DFT results

[WOF2(OH)2]− in water, distorted trigonal bipyramidal, doublet by B3LYP-D4/C-PCM with no outer waters → bond distance R(W–F) 1.972 Å, W–O distance (terminal oxo) 1.727 Å, d(W–OH) 1.965 Å